Q: What does transition-state theory on r2SCAN+rVV10 give for the reaction Ru(tmm)(CO)3 → Ru(tmm)(CO)2* + CO* (Ru(tmm)(CO)3 = tricarbonyl(trimethylenemethane)ruthenium) at a full inhibitor layer of 3-hexyne (bound by hexyne → C6H9* + ½ H2; 2.8 per nm²) on bare TiN(100) (1.78 nm² cell, gas at 10 Pa) (remark: not checked against measurements; from a constrained structure, not a true saddle; its electronic state is in doubt; with estimated vibrations)?
A: The activation energy of the reaction from the adsorbed state, from the local Arrhenius slope at 250 °C is 1.70 eV, the log10 of the attempt frequency for reaction from the adsorbed state in s⁻¹ at 250 °C is 13.1, the log10(k/s⁻¹) from the adsorbed state at 250 °C is -3.3, the log10 of the rate constant of the reverse reaction in s⁻¹ at 250 °C is 6.0 and the lg(rf / s⁻¹) per site, reverse reaction excluded, T = 250 °C is -12.7.

Task: estimate the rev-vdW-DF2//r2SCAN+rVV10 result for ClF3 on an AlN(0001) slab with NH2 on three out of four top Al atoms and NH3 on the others (coverage 1.00 per nm², reacted: split into F2Cl (unbound) and F (on H), 1 Cl-F bond opened) (remark: not checked against measurements; the slab has an unscreened polarization field; other products may be lower).
Answer: ΔE_ads, reactive, from the gas phase (exothermic < 0) -3.53 eV

Task: estimate the RPBE result for aluminum-vacancy-assisted migration of aluminum-site magnesium in aluminum (Al) (path: the lowest for long-range travel) (remark: a rival form or path lies close; the same calculation in PBEsol missed its lab check).
Answer: lowest principal value of the migration dipole tensor, P_saddle − ⟨P_ground⟩ with the ground state averaged over its orientations (positive when it dilates the lattice) -0.1 eV, ΔP2 (ΔP1 ≤ ΔP2 ≤ ΔP3), principal values of the saddle-point elastic dipole minus the orientation-averaged ground-state dipole, positive = expansive 0.3 eV and largest eigenvalue of ΔPij = Pij(saddle) − ⟨Pij(ground state)⟩ averaged over orientations (positive for lattice expansion) 4.6 eV

Q: What does PBEsol ΔSCF on r2SCAN+rVV10 geometries give for an O atom (in a molecule with no bond to the surface; bonded to C; accepting 2 H bonds from O) of intact adsorbed acetic acid on hydroxylated α-cristobalite SiO2(101) (single silanols, 4.9 OH/nm²) (areal coverage of 0.61 per square nanometer) (remark: its lab check passed, but had no case like this)?
A: The O 1s core ionization energy (relative to the vacuum level of the surface with no adsorbate, calibrated using one experimental peak) is 538.35 eV and the XPS chemical shift of O 1s from the substrate component is 0.41 eV.

Task: estimate the r2SCAN result for O_i in zinc-blende SiGe (an ordered alloy, charge 0, Cs symmetry, local vibrational mode: the 2nd highest of 2).
Answer: fraction of the mode's kinetic energy on a Si atom 1.61 Å from the defect's O atom 0.47, fractional contribution of the defect's oxygen atom to the kinetic energy of the mode 0.30, fraction of the mode's kinetic energy on a Ge atom 1.79 Å from the defect's O atom 0.20 and angular deviation from ⟨110⟩ of the motion of the oxygen atom in the defect 17 deg

Task: estimate the r2SCAN result for an O atom (bonded to 1 In and 3 Zn; 3.31 Å from the defect) at an O vacancy holding one H (charge -1; as H on metal; the missing O was bonded to 1 In, 1 Ga and 2 Zn; nearest metals Zn at 2.1 Å, In at 2.3 Å, Zn at 2.3 Å, Ga at 2.5 Å and Ga at 3.4 Å) in amorphous In-Ga-Zn oxide (In:Ga:Zn = 1:1:2) (remark: not checked against measurements; a learned potential made the glass; metals trap two of the electrons, and in HSE06 such forms are almost never as stable as charge +1; includes a lasting rearrangement of the glass; without the cell's charged background, about 0.2 eV higher per unit of positive charge; with the core hole its sign may differ).
Answer: O 1s binding energy shift without final-state effects, relative to the O average in the defect-free film -0.05 eV and O 1s binding energy shift without final-state effects, relative to the same atom in the absence of the defect 0.39 eV

Q: What does transition-state theory on rev-vdW-DF2//r2SCAN+rVV10 give for the reaction [C5H7O2]* + MoCl5 → Cl* + [C5H7O2]MoCl4* at a full inhibitor layer of acetylacetone (enol) (bound by Hacac + OH* → C5H7O2* + H2O; 2.0 per nm²) on amorphous TiO2 with 4.1 OH per nm² (1.46 nm² cell, gas at 10 Pa) (remark: not checked against measurements; from a constrained structure, not a true saddle; one patch of a glass that a learned potential made; the constraint may raise the top; with estimated vibrations)?
A: The log10(k/s⁻¹) from the adsorbed state at 400 °C is 10.1.

Task: estimate the RPBE//rev-vdW-DF2 result for adsorbed CH3C(O)CHCCH2 on Al/Sc-terminated Al3Sc(111) (remark: the same calculation in rev-vdW-DF2 missed its lab check).
Answer: ΔE_ads (negative for stable adsorption) -1.77 eV and ΔE_form with CH4, H2O and H2 gases as the energy reference 5.99 eV

Task: estimate the a collision-limit estimate on ωB97M(2)//PBE0-D3(BJ) result for the gas-phase reaction TeMeCl → TeCl + Me (remark: not checked against measurements; spin-orbit coupling is treated only roughly).
Answer: log10 of the upper-bound first-order rate constant (s⁻¹) in the high-pressure limit at 200 °C -7.9, log10 of the upper-bound first-order rate constant (s⁻¹) in the high-pressure limit at 300 °C -3.6 and log10 of the upper-bound first-order rate constant (s⁻¹) in the high-pressure limit at 400 °C -0.5

Task: estimate the PBEsol result for Cl substituting for Co at the coincidence interface of Si-terminated CoSi2(111) with Si-terminated 3C-SiC(111) (solute coverage 1 atom per 1.10 nm², 9:13 coincidence cell, 13.9° rotation, SiC strained 1.5% and 1.5%) (remark: the same calculation in r2SCAN missed its lab check; an idealized interface, with no sites tried inside the SiC; a lower, rearranged form isn't counted).
Answer: Δ(2γ_int) per solute atom in the Rice-Wang model, solute on the CoSi2 fracture surface (negative = embrittling) -2.77 eV

Task: estimate the r2SCAN+rVV10//rev-vdW-DF2 result for the reaction NH3* + Cl* → NH2* + HCl* on Mo(110) precovered with 8.9 Cl per nm² (in-plane cell area 1.12 nm²) (remark: the same calculation in rev-vdW-DF2 missed its lab check on clean surfaces' barriers; the layer rearranges into a higher form than its reference, and a lower one may exist; the barrier may be too high, as the path starts above the reactants' lowest state).
Answer: Ea relative to separately adsorbed reactants 1.16 eV

Task: estimate the TASK result for O vacancy near the amorphous SiO2/amorphous InGaZnO4 interface (model 2) (at a depth of 1.7 Å in amorphous SiO2 from interface 1) (remark: one site in one model; includes a wider rearrangement of the stack; the same calculation in HSE06 missed its lab check).
Answer: ε(+2/0) − E_VBM, a-InGaZnO4 1.30 eV

Q: What does ωB97M-V/SMD//B3LYP-D4 give for the Ge–F bond-breaking reaction in the aqueous acid hydrolysis of Ge(OH)3-F by H3O⁺ (3 additional explicit H₂O, etchant at 1 mol L⁻¹, associative reaction path) (remark: this method missed its lab check; probably too high, as the hydronium must stay beside the bond)?
A: The ΔG‡ at 25 °C (maximum rise in G from the reactants or any prior minimum) is 70.0 kJ mol⁻¹, the per-bond log10 TST rate (rate in s⁻¹) for 1 M etchant at T = 25 °C is 0.5 and the log10 k_Eyring (second order, per bond, k in L mol⁻¹ s⁻¹, dilute limit, 25 °C) is 0.5.

Task: estimate the HSE06 on r2SCAN geometries result for an O atom (neighbours Zn at 2.01 Å (which has 5 O), Zn at 2.05 Å (4 O), In at 2.16 Å (5 O), In at 2.16 Å (4 O); 3.52 Å from the defect) at an O vacancy (charge +1; the missing O was bonded to 3 In and 1 Zn; nearest metals In at 1.9 Å, Zn at 2.2 Å, In at 2.5 Å, In at 2.8 Å and In at 2.9 Å) in amorphous InGaZnO4 of low density (5.53 g/cm³) (remark: a learned potential made the glass; this form is never the stable one in HSE06).
Answer: s-projected atomic spin population (PAW sphere) 0.011 electrons and p-electron spin moment of the atom within its PAW sphere 0.067 electrons

Q: What does transition-state theory on HSE06-D3(BJ)//r2SCAN+rVV10 with a CCSD(T) cluster correction give for the etch step (*N)2(*NH)Si(OH) + HF(g) → (*N)2(*NH)SiF + H2O(g) (HF replacing OH) on NH2/NH-terminated β-Si3N4(0001) (6.0 NH2/nm², 6.0 NH/nm²) (simulation cell of 1.50 nm²) (remark: r2SCAN+rVV10 missed its lab check on barriers)?
A: The log10 of the forward rate per vacant site (s⁻¹) from the gas at a reactant partial pressure of 1 Torr and 250 °C is -9.3, the log10 of the forward rate per vacant site (s⁻¹) from the gas at a reactant partial pressure of 1 Torr and 600 °C is -4.6, the log₁₀[k(25 °C)/s⁻¹] for reaction from the adsorbed complex is -18.1, the log₁₀[k(250 °C)/s⁻¹] for reaction from the adsorbed complex is -5.2 and the log₁₀[k(600 °C)/s⁻¹] for reaction from the adsorbed complex is 1.7.

Task: estimate the harmonic transition-state theory on r2SCAN+rVV10//rev-vdW-DF2 result for the reaction P2* → 2 P* on Ir(111) (remark: the same calculation in rev-vdW-DF2 missed its lab check on barriers).
Answer: log10(kf/s⁻¹) at 200 °C 11.9, log10(kf/s⁻¹) at 300 °C 12.0, log10(kf/s⁻¹) at 400 °C 12.1 and log10 of the reverse reaction rate per site in s⁻¹ at unit coverages and 300 °C 1.0

Task: estimate the r2SCAN+rVV10//rev-vdW-DF2 result for cyclo[CH2CH2CH2CH2CH2CH2] adsorbed on Al-terminated Al3Ti(110) (remark: the same calculation in rev-vdW-DF2 missed its lab check).
Answer: ΔE_ads (negative for stable adsorption) -0.39 eV and ΔEf [CH4(g)/H2(g) reference] 3.96 eV

Q: What does HISS give for Si on Hf's site near the interface of HfO2 on Si(001) (4.1 Å into the amorphous HfO2 from interface 2, the lower (001) face of Si against HfO2, at a site bonded to 7 O, Fermi level at the VBM of Si, against Si and hcp Hf) (remark: one site in one model; not converged with the cell's size; a hybrid's energy for a metal is a doubtful reference; not checked against measurements)?
A: The formation energy, charge state 0 is 3.52 eV.

Q: What does r2SCAN+rVV10 give for tricarbonyl(2,3-dimethylbutadiene)ruthenium adsorbed on hydroxylated α-Al2O3(0001), with 15.3 bridging OH per nm² (molecularly adsorbed at 0.73 per nm²)?
A: The adsorption-induced deformation energy of the surface is 0.03 eV, the adsorbate contribution to the deformation energy is 0.01 eV, the interaction term of the adsorption energy, with adsorbate and surface in their deformed geometries is -0.80 eV and the ΔEc,nl on adsorption (nonlocal dispersion term) is -0.47 eV.

Task: estimate the PBE0-D3(BJ) result for the gas-phase reaction AlMeCl2(NH3) → AlMeCl2 + NH3 (remark: this method missed its lab check).
Answer: bond strength as the dissociation enthalpy at T = 298 K 134.4 kJ mol⁻¹ and ΔS_rxn at 298 K and 1 bar 138 J/(mol K)

Q: What does r2SCAN give for a Ga atom (neighbours O at 1.85, 1.86 and 1.91 Å; H at 1.54 Å; nearest metal Zn at 3.01 Å; 1.54 Å from the defect) at an O vacancy holding one H (charge -1; as H on metal; the missing O was bonded to 1 In, 1 Ga and 1 Zn; nearest metals Ga at 2.1 Å, Zn at 2.3 Å, Zn at 3.1 Å, In at 3.4 Å and Zn at 3.5 Å) in amorphous InGaZnO_x (In/Ga/Zn molar ratio 1/3/6) (remark: such values missed their lab check; a learned potential made the glass; it may ionize in a larger cell; metals trap two of the electrons, and in HSE06 such forms are almost never as stable as charge +1)?
A: The ⁷¹Ga NMR quadrupolar coupling parameter C_Q is -28.3 MHz and the asymmetry parameter of the nuclear quadrupole interaction is 0.58.

Task: estimate the ωB97M-V//ωB97X-D3(BJ) result for the gas-phase dissociation HfF4(OMe2)⁺ (in loosely held pieces) → HfF3(OMe2)⁺ + F (remark: not checked against measurements).
Answer: fragmentation energy at 0 K 2.22 eV

Q: What does LAK on r2SCAN geometries give for heavily doped Si (Fd-3m) with As substituting for 0.463% of the host atoms (2.3×10²⁰ cm⁻³) (periodically doped with neutral impurities, r2SCAN cell parameters from before doping, excluding SOC) (remark: not checked against measurements)?
A: The cell volume times rms matrix element of the dopant potential between conduction states separated by 0.39 Å⁻¹ and lying 0.00 eV from the band edge is 48 eV Å³.

Q: What does r2SCAN+rVV10//rev-vdW-DF2 give for the reaction HCOOH* → HCO* + OH* on Ru(0001) precovered with 9.8 CO per nm² (1.02 nm² cell) (remark: not checked against measurements)?
A: The ΔE of reaction with adsorbates at infinite separation is -0.06 eV.